First-principles data

orthorhombic GaSc3C [#63] | r²SCAN | volume: 17.9 Å³ per atom
cubic WMnAg2O6 [#225] | r²SCAN | largest atomic moment: 2.32 μB | magnetisation: 0.00 T | lead of parallel spins over the best other order: -50 meV per magnetic atom
rhombohedral NiTa2CSe [#166] | r2SCAN+rVV10 | density: 11.35 g/cm³ | energy above competing phases: 192 meV/atom | cohesive energy: 6.93 eV/atom | states at Fermi level: 0.31 per eV per atom
tetragonal Pd9Fe3Li8 [#123] | r²SCAN | formation energy: -0.33 eV per atom
LaZnGa [P63/mmc] | r²SCAN | shear modulus: 46 GPa | Young's modulus: 112 GPa
hexagonal MoB3 [#187] | GGA-PBEsol | formation energy: -0.32 eV per atom
tetragonal CdNiTi4 [#123] | r²SCAN | largest atomic moment: 0.25 μB | magnetisation: 0.00 T | size of the spin polarisation at Fermi level: 0.0 % | lead of parallel spins over the best other order: -3 meV per magnetic atom
rhombohedral OsTiMgLiO6 [#146] | r²SCAN | calculated least direct gap: 1.21 eV
orthorhombic FeCl2 [#20] | GGA-PBE | formation energy: -0.74 eV per atom [observed: FeCl2 (lawrencite, R-3m): formation enthalpy = -341.7 kJ/mol (298.15 K)]
CaZn2P2 [P-3m1] | r²SCAN | formation energy: -0.85 eV per atom
orthorhombic FeMnTi [#63] | GGA-PBE | largest atomic moment: 0.93 μB | magnetisation: 0.00 T | size of the spin polarisation at Fermi level: 0.0 % | lead of parallel spins over the best other order: 0.0 meV per magnetic atom
triclinic Ti2MnNiO6 [#1] | HSE | band gap by HSE06: 2.69 eV
hexagonal Cs3Sb [#176] | r2SCAN+rVV10 | volume: 58.4 Å³ per atom
orthorhombic BiCaO2Br [#63] | r2SCAN+rVV10 | net magnetic moment: 0.00 μB per atom
orthorhombic Cu9Ba2S8 [#71], NSP calculation | r²SCAN | formation energy: -0.69 eV per atom
Pd3AgSn8 [Pm-3m] | r²SCAN | density: 8.16 g/cm³ | energy above competing phases: 36 meV/atom | cohesive energy: 3.65 eV/atom | states at Fermi level: 0.38 per eV per atom